Calculated properties

[r2SCAN meta-GGA] rhombohedral Ba3GeO5 (R3m) (remark: signs depend on the cell's orientation): second harmonic generation (SHG) coefficient d22 = -1.76 pm/V, second harmonic generation (SHG) coefficient d33 = 1.46 pm/V, second harmonic generation (SHG) coefficient d31 = -0.96 pm/V
[r2SCAN meta-GGA] rhombohedral LaZr3F15 (R3m) (remark: signs depend on the cell's orientation): second harmonic generation (SHG) coefficient d33 = -0.26 pm/V, second harmonic generation (SHG) coefficient d22 = -0.24 pm/V, second harmonic generation (SHG) coefficient d31 = 0.18 pm/V
[r2SCAN meta-GGA] C2H12N6O8S2Zn (I-42d) (remark: signs depend on the cell's orientation): second harmonic generation (SHG) coefficient d14 = -0.79 pm/V
[r2SCAN meta-GGA] AlPO4 tridymite (P63mc) (remark: signs depend on the cell's orientation): second harmonic generation (SHG) coefficient d33 = -0.22 pm/V, second harmonic generation (SHG) coefficient d31 = 0.13 pm/V